First-principles data

Formula, Case, Theory, Remark, Result
gas-phase ion-pair formation e⁻ + MnMe(CO) → MnMe⁻ + CO⁺ + e⁻, -, CCSD(T)//ωB97X-D3(BJ), not checked against measurements; spin-contaminated; a structure keeps a stray imaginary mode, 0 K thermochemical limit for the reaction 13.64 eV
gas-phase dissociation AlH(OiPr)⁺ → Al(OiPr) + H⁺, -, ωB97M-V//ωB97X-D3(BJ), not checked against measurements, dissociation energy D_0 8.18 eV
pristine RuAl (110) facet, "Cl atom (bonded to Al and 2 Ru of the surface) of reacted ClF3 (split into Cl (on Al and Ru), F (on Al and Ru) and 2 × F (on Al)), surface concentration Γ = 1.00 nm⁻²", r²SCAN ΔSCF on r²SCAN+rVV10 geometries, not checked against measurements; other products may be lower, "work-function-corrected Cl 2p3/2 binding energy shift vs. Cl with 3 bonded F neighbours in ClF3 vapour (Φ of the adsorbate-free surface added) -9.25 eV; Cl 2p3/2 BE shift due to initial-state effects, relative to Cl with bonds to 3 F in ClF3 vapor, with the adsorbate-free surface's WF added -5.38 eV; core-hole screening part of ΔEB(Cl 2p3/2) relative to Cl coordinated by 3 F in ClF3(g), with the adsorbate-free work function Φ added -3.87 eV"
bare TiSi2(001) in the C54 phase, "reaction HfCpCl3 → HfCl3* + C5H5* (HfCpCl3 = trichloro(cyclopentadienyl)hafnium), surface cell area 1.57 nm², p = 10 Pa", transition-state theory on optB88-vdW//r²SCAN+rVV10, r2SCAN+rVV10 missed its lab check on sticking probabilities; a higher saddle may lie on the way; includes a rearrangement of the surface; other bonds change too; the slab has a lower form; with estimated vibrations, "common logarithm of the forward reaction rate coefficient (per second, from the adsorbed state) at 250 °C 9.1"